We ran HISS on As on Si's site near the interface of SiO2 on the polar faces of 4H-SiC (2.5 Å into the amorphous SiO2 from interface 2, the C face, (000-1), of 4H-SiC against SiO2, at a site bonded to 1 C + 3 O) (remark: one site in one model; its depth differs with its charge; the same calculation in HSE06 missed its lab check) and found that its thermodynamic transition level ε(+1/0) relative to the 4H-SiC valence band maximum is 2.03 eV.